F$_{12}$Hf$_3$ORb$_2$ in R$\bar{3}$m, No. 166 by DFT-r2SCAN → √⟨u_c²⟩ of Rb at 298 K 0.148 Å, root mean square atomic displacement (Rb, ⊥ c, 298 K) 0.135 Å, √⟨u_c²⟩ of Hf at 298 K 0.077 Å, root mean square atomic displacement (Hf, ⊥ c, 298 K) 0.063 Å, √⟨u_c²⟩ of O at 298 K 0.101 Å, root mean square atomic displacement (O, ⊥ c, 298 K) 0.067 Å